DFT results

According to MACE-MPA-0 (machine-learned potential), delafossite ScCuO2 in R-3m (+1.5% biaxial strain in the (11-20) plane) (remark: without LO-TO splitting) has an ω_max(Γ) of 620 cm^-1.

According to AM05, MgBi2O6 in P42/mnm (+2% uniaxial strain along [001]) has a strain energy per atom of 3.063 meV/atom and a longitudinal stress in uniaxial tension (+) or compression (−) of 3.916 GPa.

At the r²SCAN level, Ga2AlP2As in Cm (+1.6% uniaxial strain along [100]) shows a calculated smallest direct gap of 1.677 eV.

According to GGA-PBEsol, Sn3SSe2 in C2/m has a highest zone-center phonon frequency of the computed cell of 178.4 cm^-1.

At the r²SCAN level, Nb2IrPt5 in I4/mmm shows a density of states within about 0.4 eV of the Fermi energy of 0.871 states/eV per atom, a highest zone-center phonon frequency of the computed cell of 171.1 cm^-1 and an enthalpy of mixing ΔH_mix from the Pm-3m end members NbIr3 and NbPt3 of -9.026 meV/atom.

According to GGA-PBEsol, SrZn2O3 in Immm has a θD from elastic constants of 448.0 K.

According to HSE, ordered Zn0.25Cd0.75Te in P-43m (remark: doubtful: it includes the strain energy of another functional's geometry) has an enthalpy of mixing ΔH_mix from the F-43m end members CdTe and ZnTe of 6.494 meV/atom.

At the WC level, Cs2ZrBr5Cl in Cm (remark: doubtful) shows a hole effective mass (harmonic mean over directions) of 1.442 m0.

According to DFT-LDA, chalcopyrite CuBS2 has an E_form of -0.53 eV/atom.

At the r²SCAN level, CaAg2Se2 in P-3m1 shows a D_calc of 5.934 g/cm^3, a mean nearest-neighbor separation of 2.794 Å, an a-axis lattice constant of 4.333 Å, a lattice parameter c of 7.120 Å and a mean distance d_avg of the 6 nearest atoms from the Ca site of 2.973 Å.

At the GGA-PBEsol level, Sc3YAl8 in P3m1 shows an elastic tensor component C33 of 160.8 GPa, an elastic tensor component C44 of 65.47 GPa, a Poisson's ratio (Voigt–Reuss–Hill average) of 0.202, a speed of sound (longitudinal, polycrystalline) of 7.319 km s⁻¹, a shear sound speed (polycrystalline) of 4.470 km s⁻¹ and a θD from elastic constants of 557.7 K.

At the PET-MAD-S 1.6 (machine-learned potential) level, Ga2Se2Te in I41md (-3% biaxial strain in the (110) plane) (remark: without LO-TO splitting) shows an ω_max(Γ) of 290 cm^-1.